Within rev-vdW-DF2//PBE0-D3(BJ), the gas-phase reaction cyclo[C(CH2CH3)(SiCl3)CHCHCHCH] → EtCp + SiCl3 (remark: not checked against measurements) is found to have a reaction enthalpy at 298 K of 269.8 kJ/mol. the gas-phase reaction SnCl3(OMe) → SnHCl3 + HCHO was studied in ωB97M-V//PBE0-D3(BJ) (remark: not checked against measurements), where its reaction enthalpy at 298 K equals 101.0 kJ/mol, its Gibbs energy of reaction at 298 K and 1 bar equals 58 kJ/mol, its Gibbs energy of reaction at 500 K and 1 bar equals 26 kJ/mol and its Gibbs energy of reaction at 700 K and 1 bar equals -5 kJ/mol.